First-principles data

Task: estimate the r²SCAN+rVV10 result for Zn_5 cluster supported on a MoTe2 monolayer (lowest heaped or upright form).
Answer: minimum intra-cluster Zn-Zn bond length 2.55 angstrom, distance to the nearest surface Te atom 3.18 angstrom, cluster charge by Bader (QTAIM) partitioning 0.16 e, Hirshfeld net spin population N↑ − N↓ of the cluster 0.0 μ_B and adhesion energy relative to the free cluster frozen in its supported geometry (positive = bound) 0.93 eV